Calculated properties

Compound  Case  Functional  Remark  Result
amorphous ternary oxide containing indium and gallium in a mole ratio of 1 to 2  O atom (bonded to 1 In and 3 Ga; 3.75 Å from the defect) at an O vacancy (charge +2; the missing O was bonded to 1 In and 2 Ga; nearest metals Ga at 2.1 Å, In at 2.1 Å, Ga at 2.2 Å, Ga at 2.6 Å and Ga at 3.4 Å)  LAK on r2SCAN geometries  such values missed their lab check; a learned potential made the glass  ¹⁷O quadrupolar coupling constant C_Q -2.46 MHz
amorphous 3:1:1 indium-gallium-zinc oxide  O atom (bonded to 2 In and 2 Zn; 3.52 Å from the defect) at an O vacancy (charge +2; the missing O was bonded to 2 In and 2 Zn; nearest metals Zn at 2.1 Å, In at 2.2 Å, In at 2.4 Å, Zn at 3.1 Å and In at 3.8 Å)  LAK on r2SCAN geometries  such values missed their lab check; a learned potential made the glass  ¹⁷O quadrupolar coupling constant C_Q 3.97 MHz
amorphous 1:2:1 indium-gallium-zinc oxide  O atom (bonded to 1 In and 2 Ga; 3.25 Å from the defect) at an O vacancy holding two H (charge +2; as one H on metal and a hydroxyl; the missing O was bonded to 2 Ga and 1 Zn; nearest metals Ga at 1.7 Å, Zn at 2.1 Å, Ga at 2.9 Å, Ga at 3.1 Å and Zn at 3.3 Å)  r²SCAN  such values missed their lab check; a learned potential made the glass; includes a lasting rearrangement of the glass  ¹⁷O quadrupolar coupling constant C_Q 4.90 MHz; quadrupole asymmetry parameter η 0.37
amorphous 3:2:1 indium-gallium-zinc oxide  O atom (bonded to 2 In and 1 Ga; 3.20 Å from the defect) at an O vacancy holding one H (charge -1; as H on metal; the missing O was bonded to 2 In and 1 Ga; nearest metals In at 1.9 Å, In at 2.1 Å, Ga at 2.4 Å, Ga at 3.3 Å and Ga at 3.4 Å)  HSE06 on r2SCAN geometries  such values missed their lab check; a learned potential made the glass; it may ionize in a larger cell; metals trap two of the electrons, and in HSE06 such forms are almost never as stable as charge +1  ¹⁷O quadrupolar coupling constant C_Q 5.46 MHz
amorphous Ga-Zn oxide (Ga:Zn = 5:1)  O atom (bonded to 2 Ga and 1 Zn; 3.76 Å from the defect) at an O vacancy holding one H (charge +1; as H on metal; the missing O was bonded to 2 Ga and 1 Zn; nearest metals Ga at 1.6 Å, Zn at 2.3 Å, Ga at 2.8 Å, Ga at 2.8 Å and Ga at 3.2 Å)  LAK on r2SCAN geometries  such values missed their lab check; a learned potential made the glass  ¹⁷O quadrupolar coupling constant C_Q 4.42 MHz
amorphous ternary oxide containing indium and gallium in a mole ratio of 1 to 5  O atom (bonded to 2 In and 2 Ga; 3.27 Å from the defect) at interstitial H (charge +1; as a hydroxyl; nearest metals Ga at 2.3 Å, Ga at 2.5 Å, In at 2.5 Å, Ga at 2.6 Å and Ga at 3.0 Å)  r²SCAN  such values missed their lab check; a learned potential made the glass  ¹⁷O quadrupolar coupling constant C_Q 3.87 MHz; quadrupole asymmetry parameter η 0.30
amorphous Ga-Zn oxide (Ga:Zn = 2:1)  O atom (bonded to 2 Ga and 1 Zn; 3.12 Å from the defect) at an O vacancy (charge 0; the missing O was bonded to 2 Ga and 1 Zn; nearest metals Ga at 1.4 Å, Ga at 1.7 Å, Zn at 2.1 Å, Ga at 3.5 Å and Ga at 3.8 Å)  r²SCAN  such values missed their lab check; a learned potential made the glass  ¹⁷O quadrupolar coupling constant C_Q 5.58 MHz; quadrupole asymmetry parameter η 0.31
amorphous 3:1:2 indium-gallium-zinc oxide  O atom (bonded to 2 In and 1 Ga; 2.79 Å from the defect) at interstitial H (charge -1; as a hydroxyl; nearest metals Ga at 2.3 Å, In at 2.6 Å, In at 2.8 Å, In at 2.8 Å and Ga at 3.0 Å)  r²SCAN  such values missed their lab check; a learned potential made the glass; it may ionize in a larger cell; metals trap two of the electrons, and in HSE06 such forms are almost never as stable as charge +1  ¹⁷O quadrupolar coupling constant C_Q 4.30 MHz; quadrupole asymmetry parameter η 0.04
amorphous In2O3  O atom (bonded to 4 In at 2.10 to 2.18 Å), defect-free, quenched sample 6  LAK on r2SCAN geometries  such values missed their lab check; a learned potential made the glass  ¹⁷O quadrupolar coupling constant C_Q 2.14 MHz
amorphous 1:3:2 indium-gallium-zinc oxide  O atom (bonded to 1 In, 1 Ga and 2 Zn; 3.64 Å from the defect) at an O vacancy holding two H (charge +2; as one H on metal and a hydroxyl; the missing O was bonded to 2 Ga and 2 Zn; nearest metals Zn at 1.5 Å, Ga at 1.9 Å, Zn at 2.2 Å, Ga at 2.3 Å and Ga at 3.3 Å)  r²SCAN  such values missed their lab check; a learned potential made the glass  ¹⁷O quadrupolar coupling constant C_Q 3.60 MHz; quadrupole asymmetry parameter η 0.37
amorphous ternary oxide containing indium and zinc in a mole ratio of 1 to 2  O atom (bonded to 1 In and 3 Zn; 2.64 Å from the defect) at an O vacancy holding one H (charge -1; as H on metal; the missing O was bonded to 4 Zn; nearest metals Zn at 1.7 Å, Zn at 1.8 Å, Zn at 2.3 Å, Zn at 3.2 Å and Zn at 3.4 Å)  LAK on r2SCAN geometries  such values missed their lab check; a learned potential made the glass; it may ionize in a larger cell; metals trap two of the electrons, and in HSE06 such forms are almost never as stable as charge +1; includes a lasting rearrangement of the glass  ¹⁷O quadrupolar coupling constant C_Q 3.73 MHz
amorphous In-Zn oxide (In:Zn = 1:5)  O atom (bonded to 4 Zn; 3.59 Å from the defect) at interstitial H (charge +1; as a hydroxyl; nearest metals Zn at 2.4 Å, Zn at 2.4 Å, Zn at 2.5 Å, Zn at 2.6 Å and Zn at 2.7 Å)  HSE06 on r2SCAN geometries  such values missed their lab check; a learned potential made the glass; includes a lasting rearrangement of the glass; the sign means little, as η is near 1  ¹⁷O quadrupolar coupling constant C_Q -1.66 MHz
amorphous ternary oxide containing gallium and zinc in a mole ratio of 1 to 2  O atom (bonded to 1 Ga and 3 Zn; 2.73 Å from the defect) at an O vacancy holding two H (charge 0; as two H on metals; the missing O was bonded to 1 Ga and 3 Zn; nearest metals Zn at 2.0 Å, Ga at 2.2 Å, Zn at 2.3 Å, Zn at 2.3 Å and Ga at 3.3 Å)  r²SCAN  such values missed their lab check; a learned potential made the glass  ¹⁷O quadrupolar coupling constant C_Q 2.42 MHz; quadrupole asymmetry parameter η 0.85
amorphous 1:3:6 indium-gallium-zinc oxide  O atom (bonded to 1 Ga and 3 Zn; 3.65 Å from the defect) at interstitial H (charge +1; as a hydroxyl; nearest metals Zn at 2.2 Å, Zn at 2.4 Å, Ga at 2.4 Å, In at 2.7 Å and Zn at 2.8 Å)  LAK on r2SCAN geometries  such values missed their lab check; a learned potential made the glass  ¹⁷O quadrupolar coupling constant C_Q 2.38 MHz
amorphous 10:1:1 indium-gallium-zinc oxide  O atom (bonded to 3 In and 1 Zn at 2.05 to 2.40 Å), quenched, defect-free, sample ID 6  r2SCAN with semicore states  such values missed their lab check; a learned potential made the glass  ¹⁷O quadrupolar coupling constant C_Q -2.56 MHz
amorphous ternary oxide containing indium and gallium in a mole ratio of 2 to 1  O atom (bonded to 4 In; 3.69 Å from the defect) at an O vacancy holding one H (charge +1; as H on metal; the missing O was bonded to 2 In and 1 Ga; nearest metals Ga at 1.9 Å, In at 2.1 Å, In at 2.7 Å, In at 3.3 Å and In at 3.5 Å)  r²SCAN  such values missed their lab check; a learned potential made the glass; the sign means little, as η is near 1  ¹⁷O quadrupolar coupling constant C_Q -1.90 MHz; quadrupole asymmetry parameter η 0.97
amorphous ternary oxide containing indium and zinc in a mole ratio of 1 to 1  O atom (bonded to 1 In and 3 Zn; 2.77 Å from the defect) at interstitial H (charge -1; as H on metal; nearest metals In at 1.8 Å, In at 1.9 Å, Zn at 2.9 Å, Zn at 3.0 Å and Zn at 3.2 Å)  HSE06 on r2SCAN geometries  such values missed their lab check; a learned potential made the glass; usually not the lowest form at this charge  ¹⁷O quadrupolar coupling constant C_Q 2.29 MHz
amorphous Ga-Zn oxide (Ga:Zn = 1:1)  O atom (bonded to 1 Ga and 2 Zn at 1.81 to 1.99 Å), defect-free, quenched sample 6  LAK on r2SCAN geometries  such values missed their lab check; a learned potential made the glass  ¹⁷O quadrupolar coupling constant C_Q 4.82 MHz
amorphous 2:1:2 indium-gallium-zinc oxide  O atom (bonded to 3 In and 1 Ga; 3.12 Å from the defect) at an O vacancy holding one H (charge -1; as H on metal; the missing O was bonded to 3 In and 1 Ga; nearest metals Ga at 1.8 Å, In at 2.2 Å, In at 2.4 Å, In at 2.5 Å and Ga at 3.4 Å)  r²SCAN  such values missed their lab check; a learned potential made the glass; it may ionize in a larger cell; metals trap two of the electrons, and in HSE06 such forms are almost never as stable as charge +1  ¹⁷O quadrupolar coupling constant C_Q -2.11 MHz; quadrupole asymmetry parameter η 0.71
amorphous 4:2:3 indium-gallium-zinc oxide  O atom (bonded to 1 In, 1 Ga and 1 Zn; 3.23 Å from the defect) at an O vacancy with one H 3.7 Å away (charge -1; as H on metal; the missing O was bonded to 1 In, 1 Ga and 2 Zn; the metals nearest to the vacant site are Zn at 1.6 Å, In at 2.0 Å, In at 2.2 Å, Zn at 2.3 Å and Ga at 3.0 Å)  LAK on r2SCAN geometries  such values missed their lab check; a learned potential made the glass; it may ionize in a larger cell; metals trap two of the electrons, and in HSE06 such forms are almost never as stable as charge +1  ¹⁷O quadrupolar coupling constant C_Q 5.47 MHz
amorphous In-Zn oxide (In:Zn = 1:3)  O atom (bonded to 2 In and 2 Zn; 3.65 Å from the defect) at an O vacancy with one H 3.7 Å away (charge -1; as H on metal; the missing O was bonded to 4 Zn; the metals nearest to the vacant site are Zn at 1.3 Å, Zn at 1.7 Å, Zn at 1.7 Å, Zn at 2.8 Å and In at 3.3 Å)  LAK on r2SCAN geometries  such values missed their lab check; a learned potential made the glass; it may ionize in a larger cell; metals trap two of the electrons, and in HSE06 such forms are almost never as stable as charge +1; includes a lasting rearrangement of the glass  ¹⁷O quadrupolar coupling constant C_Q -1.60 MHz
amorphous 5:1:6 indium-gallium-zinc oxide  O atom (bonded to 2 In and 2 Zn at 1.94 to 2.15 Å), quenched, defect-free, sample ID 6  LAK on r2SCAN geometries  such values missed their lab check; a learned potential made the glass  ¹⁷O quadrupolar coupling constant C_Q -3.08 MHz
amorphous Ga-Zn oxide (Ga:Zn = 1:5)  O atom (bonded to 4 Zn at 1.87 to 1.96 Å), defect-free, quenched sample 6  LAK on r2SCAN geometries  such values missed their lab check; a learned potential made the glass  ¹⁷O quadrupolar coupling constant C_Q -1.47 MHz
amorphous ternary oxide containing indium and gallium in a mole ratio of 3 to 1  O atom (bonded to 2 In and 1 Ga; to 3 In and 1 Ga without the defect; 3.94 Å from the defect) at interstitial H (charge -1; as H on metal; nearest metals In at 1.7 Å, In at 2.1 Å, In at 2.9 Å, Ga at 3.0 Å and In at 3.6 Å)  HSE06 on r2SCAN geometries  such values missed their lab check; a learned potential made the glass; usually not the lowest form at this charge; includes a lasting rearrangement of the glass  ¹⁷O quadrupolar coupling constant C_Q 5.94 MHz
amorphous In-Ga-Zn oxide (In:Ga:Zn = 2:3:1)  O atom (bonded to 2 In and 1 Ga; 3.48 Å from the defect) at an O vacancy (charge 0; the missing O was bonded to 2 In and 1 Ga; nearest metals Ga at 1.5 Å, In at 1.7 Å, In at 2.5 Å, Ga at 2.8 Å and Zn at 3.1 Å)  HSE06 on r2SCAN geometries  such values missed their lab check; a learned potential made the glass  ¹⁷O quadrupolar coupling constant C_Q 4.31 MHz
amorphous InGaZnO4 of low density (5.24 g/cm³)  O atom (bonded to 1 In and 2 Ga; 3.08 Å from the defect) at an O vacancy with one H 2.6 Å away (charge -1; as H on metal; the missing O was bonded to 2 In and 2 Zn; the metals nearest to the vacant site are In at 1.6 Å, In at 2.0 Å, Zn at 2.2 Å, Zn at 2.3 Å and Ga at 3.4 Å)  r²SCAN  such values missed their lab check; a learned potential made the glass; metals trap two of the electrons, and in HSE06 such forms are almost never as stable as charge +1  ¹⁷O quadrupolar coupling constant C_Q 4.95 MHz; quadrupole asymmetry parameter η 0.35
amorphous In-Ga oxide (In:Ga = 1:1)  O atom (bonded to 1 In and 2 Ga; 3.74 Å from the defect) at an O vacancy (charge 0; the missing O was bonded to 1 In and 2 Ga; nearest metals Ga at 1.4 Å, In at 1.9 Å, Ga at 2.2 Å, In at 3.6 Å and Ga at 3.7 Å)  LAK on r2SCAN geometries  such values missed their lab check; a learned potential made the glass  ¹⁷O quadrupolar coupling constant C_Q 4.88 MHz
amorphous 2:1:3 indium-gallium-zinc oxide  O atom (bonded to 2 In and 1 Ga; 2.60 Å from the defect) at an O vacancy holding two H (charge +2; as one H on metal and a hydroxyl; the missing O was bonded to 3 In and 1 Zn; nearest metals In at 2.0 Å, Zn at 2.3 Å, In at 2.4 Å, In at 2.8 Å and Zn at 2.8 Å)  r²SCAN  such values missed their lab check; a learned potential made the glass  ¹⁷O quadrupolar coupling constant C_Q 4.39 MHz; quadrupole asymmetry parameter η 0.37
amorphous 1:4:1 indium-gallium-zinc oxide  O atom (bonded to 3 Ga; 2.72 Å from the defect) at interstitial H (charge -1; as H on metal; nearest metals Ga at 1.6 Å, Ga at 1.8 Å, Zn at 2.8 Å, Ga at 3.1 Å and In at 3.2 Å)  LAK on r2SCAN geometries  such values missed their lab check; a learned potential made the glass; usually not the lowest form at this charge  ¹⁷O quadrupolar coupling constant C_Q 4.07 MHz
amorphous ternary oxide containing indium and zinc in a mole ratio of 2 to 1  O atom (bonded to 3 In and 1 Zn; 2.80 Å from the defect) at an O vacancy (charge +2; the missing O was bonded to 3 In; nearest metals In at 2.3 Å, In at 2.3 Å, In at 2.4 Å, Zn at 3.1 Å and In at 3.6 Å)  LAK on r2SCAN geometries  such values missed their lab check; a learned potential made the glass  ¹⁷O quadrupolar coupling constant C_Q 2.54 MHz
amorphous ternary oxide containing indium and zinc in a mole ratio of 5 to 1  O atom (bonded to 4 In; 2.46 Å from the defect) at interstitial H (charge -1; as H on metal; nearest metals In at 1.8 Å, In at 2.3 Å, In at 2.5 Å, In at 3.1 Å and In at 3.1 Å)  HSE06 on r2SCAN geometries  such values missed their lab check; a learned potential made the glass; usually not the lowest form at this charge; includes a lasting rearrangement of the glass  ¹⁷O quadrupolar coupling constant C_Q 4.24 MHz
amorphous 4:1:1 indium-gallium-zinc oxide  O atom (bonded to 1 In and 1 Ga; to 2 In and 1 Ga without the defect; 3.92 Å from the defect) at interstitial H (charge -1; as a hydroxyl; nearest metals In at 2.6 Å, In at 2.7 Å, In at 2.7 Å, In at 3.0 Å and In at 3.1 Å)  r²SCAN  such values missed their lab check; a learned potential made the glass; it may ionize in a larger cell; metals trap two of the electrons, and in HSE06 such forms are almost never as stable as charge +1  ¹⁷O quadrupolar coupling constant C_Q -4.57 MHz; quadrupole asymmetry parameter η 0.86